| Formula | Space group | Method | Remark | Formation energy [eV per atom] |
|---|---|---|---|---|
| Hf2GaC | R3m | MS-B86bl | doubtful: it includes the strain energy of another functional's geometry | -0.78 |
| orthorhombic HfNbPt2Si2 | Pmn2_1, #31 | PET-MAD-S 1.6 (machine-learned potential) | - | -1.03 |